Calculated properties

SrZnTeO₅ in C2/c, monoclinic / r²SCANh / computed minimum direct band gap 3.51 eV / computed fundamental gap including spin–orbit effects 3.52 eV / calculated density 5.56 g/cm³ / signed distance to the hull of all other phases (positive above) 4 meV atom⁻¹
Cu2O3 in Fdd2 / SCAN / formation energy from the elements -0.6 eV atom⁻¹
BaSiO₃ in Pbcm, orthorhombic / r2SCAN / net magnetic moment μ 0.0 μB/atom
Sc₃B in Cmcm, orthorhombic / r2SCAN (remark: the magnetic order is undecided) / largest site-resolved magnetic moment 0.62 μ_B / saturation magnetic polarisation J_s 0.15 T / absolute value of the spin polarization at E_F 54 % / FM stabilisation energy against the most favourable competing order 2 meV per magnetic atom